DFT results

HSE06 on r²SCAN geometries predicts that an In atom (bonded to 5 O and 1 H; to 6 O without the defect; 2.25 Å from the defect) at an O vacancy holding one H (charge -1; as H on metal; the missing O was bonded to 3 In and 1 Ga; nearest metals In at 2.1 Å, In at 2.3 Å, Ga at 2.4 Å, In at 2.6 Å and Ga at 3.7 Å) in amorphous InGaZnO4 (a-InGaZnO4) (remark: such values missed their lab check, which had only other elements; a learned potential made the glass; metals trap two of the electrons, and in HSE06 such forms are almost never as stable as charge +1) has a ¹¹⁵In quadrupolar coupling constant C_Q of 330 MHz.
LDA gives t-ZrO2:Cd (P42/nmc) with 3.12% Cd on the cation sublattice and 1.56% charge-compensating V_O on the O sublattice (zero stress, one Zr31CdO63 special quasirandom structure (SQS)) (remark: the same calculation in r2SCAN+rVV10 missed its lab check) a one third of the trace of the static dielectric tensor at fixed strain of 39.3, a lowest eigenvalue of the clamped static dielectric tensor of 21.2, an intermediate principal static dielectric constant (strain-clamped) of 47.4 and a highest principal static k value at fixed strain of 49.3.
r²SCAN+rVV10 gives rock salt AlN with Ca on 4.17% of the cation sites and Ta on 2.08% of the cation sites (stress-free, one quasi-random Al45Ca2TaN48 cell) (remark: this method missed its lab check) an energy relative to the wurtzite-type (B4) structure of 295.5 meV per formula unit.
r²SCAN+rVV10 predicts that Mg and Zr co-doped wurtzite AlN (8.33% and 8.33% of cation sites, respectively) ((0001) film, εxx = εyy = +2%, single SQS cell (Al40Mg4Zr4N48), single ferroelectric domain) (remark: not checked against measurements) has a piezoelectric tensor component e33 of 2.44 C/m², a piezoelectric tensor component e31 of -0.56 C/m², a piezoelectric tensor component e15 of -0.19 C/m² and an e31,f of -1.69 C/m².
r²SCAN+rVV10//rev-vdW-DF2 gives the reaction Ni(Cp)* → Ni(cyclo[CCHCHCHCH])* + H* on Ni(111) (remark: this method puts whole depositions too far uphill) a surface reaction energy ΔE, each adsorbate in its own cell of 0.00 eV.
ωB97M-V//r²SCAN+rVV10 gives the ligand transfer F* + Si(CH3)3(NMe2) → NMe2* + SiF(CH3)3, which hands NMe2 to a top Hf atom (originally bonded to 5 F and 1 O) on amorphous HfO2 film surface carrying 6.7 fluorine atoms per nm² (simulation cell with a 1.19 nm² cross-section parallel to the surface) (remark: not checked against measurements; one patch of a glass that a learned potential made; the product has a lower form; the surface is metastable, as it has a lower form) a reaction energy at infinite separation of both reactants and products of 0.00 eV and an E_des of the gaseous product of 0.51 eV.
B2GP-PLYP-D3(BJ)//ωB97X-D3(BJ) gives the gas-phase electron-impact dissociative ionization e + NbO2F → NbO2⁺ + F + 2e (remark: not checked against measurements) a thermochemical threshold at 0 K of 13.74 eV.
r²SCAN predicts that normal O site near the interface of an amorphous HfO2 film on amorphous In3GaZn2O8 (1.6 Å into the amorphous In3GaZn2O8 from interface 2, total charge +1, reaction: O-H → H on another O, sought towards the channel's middle) (remark: one path at one site in one model; the end is hardly a minimum; the reactants have a lower arrangement; the products have a lower arrangement; only H's modes are counted, with one too many at the saddle; not checked against measurements) has a ZPE(TS) − ZPE(initial state), H isotope of -0.072 eV, a zero-point energy correction to the forward activation energy, with deuterium of -0.051 eV, a ΔZPE of the reverse barrier with hydrogen of -0.047 eV, a ZPVE correction to the reverse reaction barrier with D of -0.033 eV, a ZPE(final state) − ZPE(initial state), H isotope of -0.026 eV and a ΔZPE of reaction for D of -0.018 eV.
r²SCAN on HSE06 geometries gives V_{O}–V_{O} in ordered Hf0.5Zr0.5O2 in Pc (polar orthorhombic phase, Hf and Zr in alternate (001) planes, charge +1, spin 1/2, on the O site with 1 Hf and 2 Zr at a mean 2.11 Å and the O site with 2 Hf and 2 Zr at a mean 2.19 Å, about C1 symmetry, nucleus: O with 2 Zr at 2.14 to 2.15 Å and 2 Hf at 2.15 to 2.29 Å, 2.14 Å from the atom with the most spin) a ¹⁷O nuclear quadrupole coupling e²Qq/h of -1.23 MHz and a site spin magnetisation (Voronoi-cell integration) of 0.014 electrons.
GGA-PBEsol gives an N vacancy in a stack of orthorhombic Hf0.5Zr0.5O2 between TiN(111) electrodes with 5.6 more O per nm² (within the electrode, d = 1.1 Å from interface 1, site with 6 Ti bonds, 6.3×10¹³ cm^-2) (remark: one site in one model; not checked against measurements) an E_form (EF = electrode Fermi level, μ referenced to molecular N2) of 3.57 eV.
HSE06 predicts that V_{In}–Mg_{In} in bixbyite In2O3 in Ia-3 (charge -1, spin 1/2, on the In site with 6 O at a mean 2.18 Å and the In site with 6 O at a mean 2.19 Å, about C1 symmetry, nucleus: O with 1 O at 1.31 Å and 2 In at 2.42 to 2.49 Å, 1.31 Å from the atom with the most spin) has a principal component of A(¹⁷O) with the smallest absolute value of 29.4 MHz, an intermediate-magnitude principal value of the ¹⁷O hyperfine tensor of 34.8 MHz, a ¹⁷O principal hyperfine coupling constant (largest in magnitude) of -203 MHz and a core contribution to the ¹⁷O Fermi contact term of 65.2 MHz.
rev-vdW-DF2 predicts that *CH3CH2OH → *CH3CHOH + *H over Ru(0001) has a C-H bond length in the transition state (breaking bond) of 1.52 angstrom, a modulus of the imaginary harmonic frequency of the transition structure on a rigid slab of 915 cm^-1, a net charge on the adsorbate at the saddle point (Bader partitioning) of -0.11 e and a change in forward activation energy on including zero-point energy of -0.16 eV.
r²SCAN-D4//ωB97X-D3(BJ) gives the gas-phase electron-impact dissociative ionization e + SiH2(NCO) → SiH(NCO)⁺ + H + 2e (remark: not checked against measurements) a thermochemical threshold at 0 K of 11.33 eV.
HSE06 predicts that V_O near the SiO2/4H-SiC interface, polar (0001) and (000-1) faces (SiO2/4H-SiC interface #2 (C-face, (000-1)), 1.7 Å on the amorphous SiO2 side, bonded to 2 Si) (remark: one site in one model) has a total spin magnetization in charge state +2 of 0.00 μ_B and a smallest Si-Si interatomic distance across the vacant site (charge state +2) of 4.00 angstrom.
HSE06 predicts that monoclinic ZrO2 of space group P21/c doped with Gd (12.5% of cation sites) and Si (6.25% of cation sites), compensated by vacancies on 3.12% of O sites (zero stress, one Zr26Gd4Si2O62 special quasirandom structure (SQS)) (remark: not checked against measurements) has a smallest pseudocubic lattice constant of 5.198 angstrom, an intermediate axis length of the pseudocubic unit cell of 5.231 angstrom and a longest pseudocubic axis of 5.350 angstrom.
unimolecular rate theory on ωB97M(2)//PBE0-D3(BJ) predicts that gaseous Al(CH3)2I (partial pressure 10 Pa in 100 Pa of N2) (remark: the same calculation in ωB97M-V missed its lab check on main-group rates) has a log10 of the upper limit to the total single-step unimolecular decomposition rate in s⁻¹ at 100 °C of -30.4, a log10 of the upper limit to the total single-step unimolecular decomposition rate in s⁻¹ at 200 °C of -20.1, a log10 of the upper limit to the total single-step unimolecular decomposition rate in s⁻¹ at 300 °C of -13.4, a log10 of the upper limit to the total single-step unimolecular decomposition rate in s⁻¹ at 400 °C of -8.8 and a temperature for an upper-limit total one-step unimolecular decomposition rate of 0.01 s⁻¹ of 630 °C.
r²SCAN predicts that SiGe:Bi (F-43m, N_Bi = 8.7×10²⁰ cm⁻³, 3.7% of Ge sites) (ordered alloy, periodically repeated neutral dopants, lattice constants fixed at the undoped r2SCAN values, no SOC) (remark: not checked against measurements) has a height of the Fermi level above the conduction band bottom for rigid-band doping of the pure crystal to the same free-electron density of 0.260 eV and an electronic density of states at EF from the undoped band structure, rigidly filled with the same number of conduction electrons of 5.3e+21 per eV per cm³.
HISS predicts that V_O near the a-SiO2/a-InGaZnO4 interface (at a depth of 0.7 Å in amorphous InGaZnO4 from interface 2, with 1 In, 1 Si and 1 Zn nearest neighbors, EF = E_VBM of a-InGaZnO4, relative to molecular O2) (remark: one site in one model; not checked against measurements) has an E_form(q = +1) of 1.69 eV and an E_form(q = 0) of 5.38 eV.
r²SCAN-D4//ωB97X-D3(BJ) predicts that dissociative attachment (e + MoBr → Mo⁻ + Br, gas phase) (remark: not checked against measurements; includes a large, rough spin-orbit shift) has a thermochemical threshold at 0 K of 2.89 eV.
r²SCAN+rVV10//rev-vdW-DF2 gives the decomposition of SiF2I* into SiF2* and I* over Si/Ti-terminated TiSi2(131) in the C54 phase (lattice constants ordered a < b < c) (remark: the same calculation in rev-vdW-DF2 missed its lab check) an activation energy from the adsorbed reactant of 0.05 eV.
r²SCAN+SOC predicts that C49 ZrSi2 (crystal structure from r2SCAN, cell edges c, a, b in order of increasing length) has a mean Fermi velocity vF of 6.83 ×10⁵ m/s.
PBE0-D3(BJ) on r²SCAN+rVV10 geometries predicts that the reaction Si-O + H2O → Si-OH + H-O of one molecule with one Si-O bond in porous organosilicate glass (SiCOH) with two methyl groups to three Si (modelled as Si27C18O45H54) (lowest found in a search over such bonds) (remark: the same calculation in r2SCAN+rVV10 missed its lab check on reaction energies; the glass is a bond-switching model) has a net reaction energy E_rxn (reference: molecule in vacuum and empty glass matrix, negative values favorable) of -0.33 eV.
harmonic transition-state theory on rev-vdW-DF2 gives the reaction CH3CH(CH3)CH3* → CH3CH(CH2)CH3* + H* on Al/Sc-terminated Al3Sc(111) (remark: this method missed its lab check on barriers) a decadic logarithm of the forward rate coefficient in s⁻¹ at 200 °C of 0.0, a decadic logarithm of the forward rate coefficient in s⁻¹ at 300 °C of 2.1, a decadic logarithm of the forward rate coefficient in s⁻¹ at 400 °C of 3.6, a log10 of the reverse rate coefficient in s⁻¹ per surface site at 300 °C, for unit coverages of the reacting species of 3.6 and a log10 of the probability of reaction per surface impingement from the gas at 300 °C of -9.6.
r²SCAN+rVV10 gives the band of the antisymmetric Hf-Cl stretch of Cl bonded to Hf (the lower in wavenumber of 2 such; one mode per cell) at the reacting site after the step Hf-O-H* + HfCl4 → Hf-O-HfCl3* + HCl (earlier: HfCl4 binds at O-H and loses Cl as HCl, then H2O replaces the grafted group's Cl with OH, releasing HCl (three times)) on α-cristobalite SiO2(101) with 4.9 single silanols per nm² (1.6 nm² cell) (remark: the product may have lower forms) a mean length of the bonds involved in the stretch of 2.402 angstrom and a Cartesian interatomic force constant along the bond of 9.9 eV/Å².
HSE06 gives O on C's site next to O on C's site in 4H-SiC in P63mc (in its lowest form at each charge) (remark: not checked against measurements) a formation energy relative to the unstrained crystal at -1.5% hydrostatic volume strain, defect charge 0 of 60 meV, a formation energy relative to the unstrained crystal at +1.5% hydrostatic volume strain, defect charge 0 of -67 meV, a change in defect formation energy at -2% biaxial strain in the (001) plane for charge state 0 of 85 meV, a change in defect formation energy at +2% biaxial strain in the (001) plane for charge state 0 of -182 meV, a formation energy at -1% strain under [100] uniaxial stress relative to the unstrained crystal, charge state 0, energetically most favourable orientation of -81 meV and a formation energy at +1% strain under [100] uniaxial stress relative to the unstrained crystal, charge state 0, energetically most favourable orientation of -163 meV.
r²SCAN gives the asymmetric 87° grain boundary (1 -1 4)/(-1 1 -1) in L10 TiAl (remark: without spin, though a magnetic state lies lower; its electronic or magnetic state is unsure) a maximum interstitial hole radius, hole centre to nearest atom centre of 2.20 angstrom.
RPBE on r²SCAN+rVV10 geometries predicts that Ag adatom on free-standing graphene with a divacancy (remark: the same calculation in r2SCAN+rVV10 missed its lab check) has an E_sheet + E_free atom − E_sheet+atom at the most stable site of 1.15 eV, a transition-state energy for penetration relative to the free atom of 0.28 eV, an energy relative to an adatom on the pristine sheet at its deepest site of -1.39 eV and an energy of the penetration transition state referenced to the adatom on the pristine sheet of 0.04 eV.
RPBE gives TaN in P-6m2 (structure type WC, shear plane (0001), shear direction [1-100], constant 4 GPa confining pressure, otherwise relaxed, stress and strain zeroed after hydrostatic loading) a true shear stress at a shear strain of 1.4% of 3.26 GPa, a true shear stress at a shear strain of 3.5% of 8.09 GPa, a true shear stress at a shear strain of 7% of 15.7 GPa, a true shear stress at a shear strain of 10.5% of 22.1 GPa, a true shear stress at a shear strain of 12.2% of 24.5 GPa and a true shear stress at a shear strain of 14% of 25.9 GPa.
GGA-PBEsol gives polar orthorhombic (Pca21) ZrO2 with Y on 6.25% of the cation sites, Si on 3.12% of the cation sites and compensating vacancies on 1.56% of the O sites (stress-free, one quasi-random Zr29Y2SiO63 cell, lowest unconstrained path found for polarization reversal in 32 formula units) (remark: not checked against measurements; its saddle is one of uniform reversal) a ferroelectric switching energy barrier of 33.9 meV per formula unit.
r²SCAN-D4//ωB97X-D3(BJ) gives the gas-phase dissociation pyrrolidine → C4H8N (SMILES [CH]1CCCN1) + H (remark: not checked against measurements) a D_0 of 3.58 eV.
r²SCAN gives N_{i}–C_{Si} in Si (charge +1, Cs symmetry, local vibrational mode: the 2nd highest of 5) a harmonic frequency of 756 cm^-1, a harmonic vibrational frequency (64-site supercell, single k-point) of 756 cm^-1 and a localised-mode wavenumber in the harmonic approximation for ¹⁵N rather than ¹⁴N on the defect's N site of 736 cm^-1.
HISS gives the complex of O with a Si dangling bond (three Si neighbors) in the vicinity of the Si(001)/HfO2 interface (0.6 Å into the silicon from its upper (001) interface with HfO2 (interface 1)) (remark: one site in one model; the site was built around H, so may be tight; a lower structure may be missing; the passivant also bonds to other atoms; not checked against measurements) an E_bind of O (isolated-atom reference, positive = stable against loss of the atom), same charge -1 with and without the atom of 6.45 eV, an energy gained on binding a free oxygen atom when the Fermi level lies at silicon mid-gap of 5.96 eV and an oxygen binding energy referenced to the free atom for a Fermi level at the silicon conduction band edge (positive when bound) of 6.45 eV.